Computed values

- Si–N bond cleavage in the silicon oxynitride cluster model Si(OSiH3)(NH2)2-NHSiH3 by H3PO4 together with H3O⁺ in aqueous solution, extra explicit H2O: 3, etchant: 1 mol/L, preassociated, mechanism: associative: ωB97M-V/SMD//B3LYP-D4 (remark: this method missed its lab check) electronic energy of the sixth intermediate relative to the separated reactants (adduct) -217.1 kJ/mol, electronic energy of the seventh transition state relative to the separated reactants (Si-N breaks) -175.1 kJ/mol, electronic energy of the product complex relative to the separated reactants -225.1 kJ/mol